| Compound | Case | Theory | Remark | Result |
|---|---|---|---|---|
| InP (indium phosphide) | migration of the N_P–V_P pair, path: the lowest for long-range travel, charge -1 | DFT-r2SCAN | - | barrier height for migration 2.00 eV |
| bare GaN(10-10) | ordered monolayer of the carboxylic acid C13H26O2 (R-COOH → RCOO* + H*, R = dodecyl, H* on a surface anion), 2.43 molecules per nm², 2 per cell | optB88-vdW on rev-vdW-DF2 geometries | not checked against measurements | average reaction energy per adsorbate (uncoated surface and gas as reference, negative = favourable) -4.77 eV |